DFT results

* L12 TiCo<sub>3</sub> in Pm-3m, [111] axis strained uniaxially by -1.5%: PBEsol nearest-neighbor distance averaged over all atoms 2.480 Å, shortest Ti–neighbor distance in the first coordination shell 2.480 Å
* niobium diselenide in P6<sub>3</sub>/mmc, [1-100] axis strained uniaxially by -3%: rev-vdW-DF2 D(E) averaged from about 0.4 eV below to about 0.4 eV above E<sub>F</sub> 0.605 states/eV per atom, energy difference ΔE with respect to the unstrained lattice 8.429 meV/atom, σ (uniaxial, tension positive) -4.179 GPa